Calculated properties

## ordered Mg$_{0.5}$Zn$_{0.5}$Si$_{0.5}$Ge$_{0.5}$O$_3$ in R3, rhombohedral, Ga atom occupying a Mg lattice site, site fraction 1/4
PET-OMat-S+D3(BJ) (machine-learned potential) results
substitution energy: 3.6 eV

## alpha-lithium metaaluminate(11-20) slab in R-3m, rhombohedral, t$_{film}$ = 11.2 Å
DFT (r2SCAN) results
calculated smallest direct gap: 4.273 eV

## ordered MgSn$_{0.25}$Si$_{0.25}$Ge$_{0.5}$O$_3$ in P1, triclinic
DFT (PBE) results
remark: doubtful: it includes the strain energy of another functional's geometry
energy of mixing from Mg2SnGeO6 and Mg2SiGeO6 in the Cm structure: -24.63 meV/atom

## TiPtSi2 in Pmc21, (010) surface, 14.0 Å film
DFT (PBE) results
mean distance to the nearest neighbour: 2.424 Å
distance between the film's outermost nuclei: 13.50 Å
shortest distance between two atoms: 2.364 Å

## Al$_6$AsP$_2$Sb$_3$ in P31m, trigonal
PET-MAD-S 1.6 (machine-learned potential) results
formation energy: -0.4 eV/atom

## palladium in Fm-3m, cubic, neutral vacancy, periodic cell with 27 atoms
DFT (PBEsol) results
mean outward shift of the defect site's first shell of neighbours: -0.042 Å
largest shift of a host atom: 0.042 Å

## Ta$_2$W$_2$Mo(010) slab in Fmm2, orthorhombic, t$_{film}$ = 6.8 Å
DFT (PBE) results
remark: doubtful
density of states within about 0.2 eV of the Fermi level: 0.956 states/eV per atom

## K$_6$Cl$_5$Br(110) slab in P2/m, monoclinic, t$_{film}$ = 3.9 Å
DFT (PBE) results
mean distance to the nearest neighbour: 2.911 Å
distance between the film's outermost nuclei: 3.262 Å
shortest distance between two atoms: 2.826 Å